First-principles data

formula	symmetry	case	method	median mean free path of heat carriers [nm]	median phonon group velocity (heat-carrying modes) [km s⁻¹]	median lifetime of heat-carrying phonons [ps]
RuIrF₆	#149	temp. 600 K	r2SCAN	19	2.5	6.6